Task: estimate the DFT (LDA) result for In2TeSe (P63mc) (remark: without LO-TO splitting).
Answer: highest-frequency Γ mode without LO–TO splitting 217 cm^-1